Simulation summary

Q: What does r2SCAN give for BiSnInAu3 in R3?
A: The DOS within ~0.2 eV of EF is 0.398 states/eV per atom.

Task: estimate the r2SCAN result for infinite-layer SrCuO2 in P4/mmm (-0.75% uniaxial strain along [001]).
Answer: DOS within ~0.2 eV of EF 0.175 states/eV per atom, Fermi velocity averaged over the Fermi surface 6.883 10⁵ m/s, total energy per atom referenced to zero strain 0.394 meV/atom and longitudinal stress in uniaxial tension (+) or compression (−) -1.268 GPa

Q: What does LDA give for ruthenium disulfide in P-3m1?
A: The DOS within ~0.2 eV of EF is 1.313 states/eV per atom and the Fermi velocity averaged over the Fermi surface is 2.308 10⁵ m/s.

Q: What does r2SCAN give for Sr2VGeO6 in Fm-3m (+1.5% shear strain between [001] and [110])?
A: The DOS within ~0.2 eV of EF is 0.440 states/eV per atom, the DOS spin polarization near EF is 100 % and the maximum local spin moment is 1.054 μ_B.

Task: estimate the EV93 result for LaTiO3 in Imma.
Answer: DOS within ~0.2 eV of EF 0.484 states/eV per atom

Task: estimate the r2SCAN result for Hf2NbS5Te in Cm.
Answer: DOS within ~0.2 eV of EF 0.372 states/eV per atom

Task: estimate the optPBE-vdW result for Sr2Zn4Ga3Sn in P-4m2 (+2.4% biaxial strain in the (110) plane).
Answer: DOS within ~0.2 eV of EF 0.360 states/eV per atom

Task: estimate the OFR2 result for Al2CuPtTi2 in P-6m2.
Answer: DOS within ~0.2 eV of EF 0.844 states/eV per atom

Task: estimate the PBEsol result for GaZnAu6 in P-6m2.
Answer: DOS within ~0.2 eV of EF 0.322 states/eV per atom

Task: estimate the r2SCAN result for RuPd3Ge2Si2 in P4mm (+1.5% biaxial strain in the (001) plane).
Answer: DOS within ~0.2 eV of EF 0.188 states/eV per atom, DOS spin polarization near EF 15.79 %, maximum local spin moment 0.617 μ_B, total energy per atom referenced to zero strain 4.365 meV/atom and direction-averaged in-plane stress σip (positive for tension) 3.389 GPa

Task: estimate the PBEsol result for AuPt2NiSc4 in R-3m.
Answer: DOS within ~0.2 eV of EF 0.663 states/eV per atom

Q: What does PBEsol give for zirconium monosulfide in P4/nmm?
A: The DOS within ~0.2 eV of EF is 0.662 states/eV per atom and the Fermi velocity averaged over the Fermi surface is 5.034 10⁵ m/s.

Q: What does r2SCAN give for Ni3Ru2Co2 in R3m?
A: The DOS within ~0.2 eV of EF is 1.216 states/eV per atom, the DOS spin polarization near EF is -45.40 % and the maximum local spin moment is 1.946 μ_B.

Task: estimate the optB88-vdW result for IrRhSi2 in P21/m (-1% biaxial strain in the (010) plane) (remark: doubtful: the average over energy may be far from the value at the Fermi level itself, and can even change the other way).
Answer: DOS within ~0.2 eV of EF 0.377 states/eV per atom

Task: estimate the MS-PBEl result for Zr5Te4 in I4/m (+1% [100] uniaxial strain).
Answer: DOS within ~0.2 eV of EF 0.606 states/eV per atom

Q: What does BEEF-vdW give for Al3AgPr in I4mm (+1.5% (100) biaxial strain, out-of-plane dimension fixed)?
A: The DOS within ~0.2 eV of EF is 1.113 states/eV per atom, the DOS spin polarization near EF is 68.19 % and the maximum local spin moment is 2.121 μ_B.

Q: What does PBEsol give for Al3Ni2 in I4/mmm?
A: The DOS within ~0.2 eV of EF is 0.268 states/eV per atom.

Task: estimate the PBEsol result for CuUC2 in P4/nmm.
Answer: DOS within ~0.2 eV of EF 0.790 states/eV per atom, DOS spin polarization near EF 51.21 % and maximum local spin moment 0.586 μ_B

Q: What does PBEsol give for In2Ni4Au3 in C2/m (-1% isotropic strain within the (001) plane)?
A: The DOS within ~0.2 eV of EF is 0.483 states/eV per atom, the total energy per atom referenced to zero strain is 2.309 meV/atom and the direction-averaged in-plane stress σip (positive for tension) is -2.659 GPa.

Task: estimate the LDA result for Ga2Ru2Ge in P-3m1.
Answer: DOS within ~0.2 eV of EF 0.528 states/eV per atom

Q: What does r2SCAN+D3(BJ) give for TaVSe4 in P2/m?
A: The DOS within ~0.2 eV of EF is 0.359 states/eV per atom, the DOS spin polarization near EF is 52.70 % and the maximum local spin moment is 1.735 μ_B.

Task: estimate the r2SCAN result for rock-salt YS in Fm-3m.
Answer: DOS within ~0.2 eV of EF 0.443 states/eV per atom and Fermi velocity averaged over the Fermi surface 8.943 10⁵ m/s

Task: estimate the LDA result for Sn2NbS6 in C2/m.
Answer: DOS within ~0.2 eV of EF 0.232 states/eV per atom

Q: What does rev-vdW-DF2 give for SnTi2SSe5 in Cm?
A: The DOS within ~0.2 eV of EF is 0.383 states/eV per atom.